We ran HISS on RhMnTiGe [F-43m] (+0.8% biaxial strain parallel to (001)) and found that its computed smallest direct gap is 2.018 eV, its energy relative to the unstrained cell is 2.286 meV/atom and its mean in-plane stress, positive in tension is 3.506 GPa.
We ran PBEsol on CsCl-type FeSi (-1% biaxial strain parallel to (110)) and found that its volume is 10.1 Å³/atom.
When LaTiN2 [P4/mmm] is calculated with PET-OMat-S (machine-learned potential), the formation energy is -1.37 eV/atom.
When WVCN [P3m1] (ε_[11-20] = +0.8%, uniaxial) is calculated with PBEsol, the density of states within about 0.2 eV of the Fermi level is 0.226 states/eV per atom, the mean Fermi velocity is 2.728 10⁵ m/s, the energy relative to the unstrained cell is 1.086 meV/atom and the uniaxial stress, positive in tension is 4.654 GPa.
We ran PBEsol on Sr2SeTe [R3m] and found that its computed band gap is 1.68 eV.
When SnMg2SiN4 [I-4] is calculated with LDA, the volume is 11.9 Å³/atom.
When CuSiO3 [Pmma] (uniaxial [010] strain of +3%, laterally clamped) is calculated with r²SCAN+D3(BJ) (remark: not the ground state), the lowest optical phonon at the zone centre (negative if imaginary) is 34.93 cm⁻¹.
When tetragonal NbKO3 (ε_[001] = -3%, uniaxial) is calculated with rSCAN, the computed band gap is 1.99 eV.
When zinc-blende SiGe [F-43m] (+3.6% biaxial strain in the (111) plane, other dimensions held) is calculated with LC-ωPBE, the computed band gap is 5.24 eV. In the lab, Si0.5Ge0.5 (alloy, amorphous) shows an optical gap of 1.45 eV (film, hydrogenated a-Si,Ge:H, about 50 at.% Ge, glow discharge, Tauc plot).
When Ga4AlP3NSb [Cm] is calculated with r²SCAN, the volume is 19.5 Å³/atom.
We ran HSE06 on Mo2InRbO8 [P-3m1] and found that its formation energy is -1.98 eV/atom.
We ran r²SCAN on Al3GaAs4 [Cm] and found that its computed band gap is 1.48 eV. Measurements on Ga0.25Al0.75As (alloy, F-43m) find a band gap of 2.0 eV (300 K, indirect, Schottky barrier photoresponse).
We ran r²SCAN on Al4ZnSb4S [R3m] (applied [0001]–[1-100] shear of +2.25%) and found that its lowest optical phonon at the zone centre (negative if imaginary) is 38.23 cm⁻¹.
When HgPtTaLi [F-43m] is calculated with PBEsol, the electron effective mass is 2.06 m_e.
We ran LDA on Zn3Se2Te [Imm2] and found that its bulk modulus is 65 GPa.
We ran PBEsol on GaPd3 [Pm-3m] (remark: without LO-TO splitting) and found that its highest zone-center phonon is 229 cm-1.